orthorhombic In2PtCa (Cmcm, #63) by DFT-r2SCAN → shear modulus 33.2 GPa, E 86.9 GPa, Poisson ratio (ν) 0.31, mass density 8.51 g/cm3, modulus of hydrostatic compression 74.4 GPa, universal elastic anisotropy index 0.68